Computed values

substitutional Ru at the Rh site of the Σ5 (310)[001] symmetric tilt grain boundary in CsCl-type RhAl, one segregated atom for every 0.84 nm² of boundary by RPBE (remark: not checked against measurements) → lowest segregation energy, referenced to a substitutional site in bulk RhAl (negative values favour segregation) 0.15 eV